Simulation summary

| compound | system | functional | remark | change in adsorption energy from the clean surface (positive if weaker) [eV] |
|---|---|---|---|---|
| HCOO adsorbed on Mo(321) precovered with 1.2 PhEt per nm² | 1.67 nm² cell, PhEt: ethylbenzene | optB88-vdW//rev-vdW-DF2 | the same calculation in rev-vdW-DF2 missed its lab check on clean surfaces; the clean surface's cell may differ in width | -0.05 |
| H adsorbed as a single atom on Rh(111) carrying 2.5 C5H4CH3 fragments/nm² | 1.57 nm² cell | RPBE//rev-vdW-DF2 | the same calculation in rev-vdW-DF2 missed its lab check on clean surfaces; the clean surface's cell may differ in width | 0.13 |